## Y$_{2}$VO$_{4}$(AsO$_{4}$) (I-4m2)
r2SCAN results
magnetic moment: 0.00 μB per atom

## Ba$_{2}$HgTe$_{3}$ (Pnma), temperature: 300
r2SCAN results
phonon thermal conductivity κ$_{ph}$ in the direction where it is highest, from the Boltzmann equation with r2SCAN at 300 K: 0.74 W/mK
isotopically pure average lattice thermal conductivity at 300 K (r2SCAN, BTE): 0.58 W/mK
r2SCAN BTE 4ph share of heat-carrying phonon scattering at T = 300 K: 10.3 %
Λ$_{50}$ at 300 K (phonon BTE, r2SCAN): 14.8 nm
κ$_{ph}$,a (300 K, r2SCAN BTE): 0.54 W/mK
component of the lattice thermal conductivity tensor along b at 300 K (DFT-r2SCAN, BTE): 0.74 W/mK

## thorium(IV) nitride(211) surface (I-43d)
r2SCAN results
remark: may be polar
surface energy σ: 1.40 J m⁻²

## Lu$_{2}$CrTaO$_{7}$ (P4$_{1}$22)
r2SCAN+U results
computed bandgap: 2.67 eV

## RbCu3Se2 (C2)
r2SCAN+rVV10 results
volume per atom: 20.1 Å^3/atom

## NiCoO2 (P4/mmm)
r2SCAN+U results
volume per atom: 9.4 Å^3/atom

## Na$_{5}$Ca$_{4}$V$_{4}$O$_{16}$F (I-4)
r2SCAN results
computed bandgap: 4.24 eV

## Ge$_{4}$WO$_{11}$ (P-1), temperature: 300
Boltzmann equation in r2SCAN results
direction-averaged lattice contribution to the thermal conductivity at 300 K from Boltzmann transport theory at the r2SCAN level: 13.88 W/mK
r2SCAN phonon thermal conductivity κ$_{ph}$ in the direction of poorest heat conduction at 300 K: 9.60 W/mK
lattice thermal conductivity anisotropy ratio κ$_{max}$/κ$_{min}$ at 300 K (BTE, r2SCAN): 1.80
mean relative phonon linewidth at 300 K (BTE, r2SCAN): 1.03 %
r2SCAN BTE coherent share of κ$_{lat}$ at 300 K: 4.09 %

## K3Cu5Se5 (C2221), wavelength: 633, thickness: 10
r2SCAN+rVV10, from the optical spectrum results
plasma frequency of the Drude term: 2.89 eV

## K$_{2}$HgTe (Fm-3m)
HSE06 results
computed bandgap: 2.38 eV

## YVH$_{6}$ (C2/m)
r2SCAN results
E$_{form}$: -0.32 eV per atom

## La$_{2}$BeO$_{4}$ (P2$_{1}$/c)
HSEsol results
high-frequency relative permittivity: 4.29
lowest zone-center optical phonon frequency: 69 cm⁻¹
frequency of the highest optical mode at the Γ point (LO–TO splitting included): 894 cm⁻¹
average frequency of the IR-active modes: 151 cm⁻¹